{"compound": "Al₂Pt", "space_group": "Fm3̄m, No. 225", "system": "carbon diffusing interstitially, host Pt pushed off its site and replaced by C in the relaxed initial state", "method": "PBEsol + harmonic transition-state theory on rescaled r2SCAN geometries and vibrations", "remark": "not checked against measurements; the lowest interstitial has a host atom off its site, which may take a high barrier to reach; in the undisturbed crystal it would dissolve less, bind to vacancies more strongly and perhaps move faster", "log10 of the diffusion coefficient in m²/s at 100 °C": -28.2, "log10 of the diffusion coefficient in m²/s at 400 °C": -18.9, "log10 of the diffusion coefficient in m²/s at 800 °C": -14.6, "diffusion activation energy Q (from the slope of the Arrhenius plot at 400 °C) [eV]": 1.55, "base-10 logarithm of the Arrhenius prefactor for diffusion in m²/s at 400 °C": -7.3}
{"compound": "added fluorine atom in amorphous Ru₈₀P₂₀", "system": "averaged over structural models, excluding tunneling", "method": "RPBE + harmonic transition-state theory on rescaled r2SCAN geometries and vibrations", "remark": "not checked against measurements; a most stable site has a host atom moved to another place, and a lower one may have been missed; leaves out a cell with no converged saddle; for H in metallic glasses such barriers are mostly above the measured ones; a learned potential made the glass; may be off by several orders of magnitude", "log10 of the diffusion coefficient in m²/s at 25 °C": -38.5, "log10 of the diffusion coefficient in m²/s at 100 °C": -32.2, "log10 of the diffusion coefficient in m²/s at 400 °C": -21.0}
{"compound": "IrSi", "space_group": "Pnma, No. 62", "system": "argon diffusing interstitially, Ar kicks out Si and occupies its site during migration, slowest axis ∥ [001]", "method": "r2SCAN+rVV10 + harmonic transition-state theory on rescaled r2SCAN geometries and vibrations", "remark": "not checked against measurements; the small cell strains the interstitial, raising its energy; the small cell strains the saddle, raising its energy; one saddle of the network is mostly a move of host atoms, with an assumed prefactor; a lower path may have been missed; most of the impurity would be trapped at vacancies, so a measured diffusivity would be lower", "log10 of the diffusion coefficient in m²/s at 100 °C": -50.3, "log10 of the diffusion coefficient in m²/s at 400 °C": -30.6, "log10 of the diffusion coefficient in m²/s at 800 °C": -21.5, "diffusion activation energy Q (from the slope of the Arrhenius plot at 400 °C) [eV]": 3.28, "base-10 logarithm of the Arrhenius prefactor for diffusion in m²/s at 400 °C": -6.1}
{"compound": "WC", "space_group": "P6̄m2, No. 187", "system": "nitrogen diffusing interstitially, N on the C site with that C atom displaced, slowest direction (nearly isotropic)", "method": "r2SCAN + harmonic transition-state theory", "remark": "not checked against measurements; a lower path may have been missed; most of the impurity would be trapped at vacancies, so a measured diffusivity would be lower", "log10 of the diffusion coefficient in m²/s at 100 °C": -39.5, "log10 of the diffusion coefficient in m²/s at 400 °C": -24.4, "log10 of the diffusion coefficient in m²/s at 800 °C": -17.4, "diffusion activation energy Q (from the slope of the Arrhenius plot at 400 °C) [eV]": 2.51, "base-10 logarithm of the Arrhenius prefactor for diffusion in m²/s at 400 °C": -5.6}
{"compound": "Mo₂C", "space_group": "Pbcn, No. 60", "system": "chlorine diffusing interstitially, along [010], the slowest diffusion direction", "method": "RPBE + harmonic transition-state theory on rescaled r2SCAN geometries and vibrations", "remark": "not checked against measurements; the lowest interstitial has a host atom off its site, which may take a high barrier to reach; in the undisturbed crystal it would dissolve less, bind to vacancies more strongly and perhaps move faster; the small cell strains the saddle, raising its energy; one saddle of the network is mostly a move of host atoms, with an assumed prefactor; most of the impurity would be trapped at vacancies, so a measured diffusivity would be lower; reaching this path from the most stable site may cost more", "log10 of the diffusion coefficient in m²/s at 100 °C": -36.5, "log10 of the diffusion coefficient in m²/s at 400 °C": -23.2, "log10 of the diffusion coefficient in m²/s at 800 °C": -17.0, "diffusion activation energy Q (from the slope of the Arrhenius plot at 400 °C) [eV]": 2.21, "base-10 logarithm of the Arrhenius prefactor for diffusion in m²/s at 400 °C": -6.6}
{"compound": "ZrSi₂", "space_group": "Cmcm, No. 63", "system": "fluorine diffusing interstitially, ∥ [100], fastest axis", "method": "r2SCAN + harmonic transition-state theory", "remark": "not checked against measurements; most of the impurity would be trapped at vacancies, so a measured diffusivity would be lower", "log10 of the diffusion coefficient in m²/s at 100 °C": -14.5, "log10 of the diffusion coefficient in m²/s at 400 °C": -10.7, "log10 of the diffusion coefficient in m²/s at 800 °C": -9.0, "diffusion activation energy Q (from the slope of the Arrhenius plot at 400 °C) [eV]": 0.63, "base-10 logarithm of the Arrhenius prefactor for diffusion in m²/s at 400 °C": -6.0}